Calculated properties

When tungsten (ε_[111] = -0.5%, uniaxial) is calculated with DFT-r2SCAN, the phonon-limited resistivity at 300 K is 5.0 μΩ cm. Experiment gives unstrained W (bcc, Im-3m) a resistivity of 5.6 μΩ cm (298 K).